Calculated properties

Calculations on the Ta₂ZrN (100) surface in P4/nmm, no. 129 (film thickness 6.6 Å) with PET-OMat-S (machine-learned potential) yield a surface energy of 2.32 J/m2. Calculations on a neutral F self-interstitial (Fᵢ) in NbZnF₆ in P312, no. 149 (calculated in a cell of 24 atoms) with r2SCAN meta-GGA yield a density of states within about 0.4 eV of the Fermi level of 0.647 states/eV per atom. With PET-OMat-S (machine-learned potential), we obtain for a neutral Mg-on-In antisite (site 1 of 2) in Mg7In4Sn in P-3m1 (48-atom cell, from the pure elements) a formation energy of 0.26 eV. Calculations on a neutral Au antisite on the Sn site (Au_Sn) (8-fold site) in Sn₃Au₈Ca₃ in P1̄, no. 2 (calculated in a cell of 28 atoms) with DFT (PBEsol) yield a density of states within about 0.4 eV of the Fermi level of 0.382 states/eV per atom.